| Compound | Space group | Theory | Remark | Bulk modulus [GPa] |
|---|---|---|---|---|
| ordered Ba0.25Sr0.75CaSb | Amm2 | PBEsol | - | 34 |
| La6Ga2NO | Fm-3m | r²SCAN | - | 72 |
| AgLi2LaP2 | P-3m1 | PBEsol | - | 70 |
| Cu4Ag4Ge | I4/mmm | PBEsol | - | 129 |
| Ga2AlNAs2 | P3m1 | PBEsol | - | 83 |
| Fr2CsK3Br6 | C2/m | PBEsol | - | 13 |
| AgAlSO5 | C2/c | MACE-MPA-0 (machine-learned potential) | - | 75 |
| Ti5NbCN5 | P3m1 | PBEsol | - | 299 |
| Nb6PdGa | Pm-3 | PBEsol | - | 189 |
| NbPdS2 | P-6m2 | PBEsol | - | 126 |
| Na2YSbO4 | P2/m | SevenNet-l3i5 (machine-learned potential) | - | 73 |
| CaSiTeO6 | P312 | PET-MAD-S 1.6 (machine-learned potential) | - | 126 |
| TiNb2N3 | Cm | PBEsol | - | 315 |
| BeCd4Se5 | I-4 | PBEsol | - | 56 |
| AgCuAl6 | Fm-3m | PBEsol | - | 96 |
| LaYAg2Te4 | P21 | MACE-MPA-0+D3(BJ) (machine-learned potential) | - | 42 |
| TiWMo2Si8 | Pmmm | PET-OMat-S (machine-learned potential) | - | 185 |
| Cd2AlNO2 | Cmc2_1 | SevenNet-l3i5 (machine-learned potential) | - | 119 |
| Mg2AsN3 | Cmc2_1 | r²SCAN | - | 145 |
| Hf2Ti4C3N | C2 | PET-OMat-S (machine-learned potential) | - | 177 |
| BeAg2SnTe3Se | P1 | MACE-MPA-0 (machine-learned potential) | - | 41 |
| CuGeAsSe | R3m | PET-MAD-S 1.6 (machine-learned potential) | - | 66 |
| In4NP2Sb | P3m1 | PBEsol | - | 64 |
| SrNi4O8 | R-3m | MACE-MPA-0 (machine-learned potential) | doubtful: the cell is unstable against strain in DFT | 135 |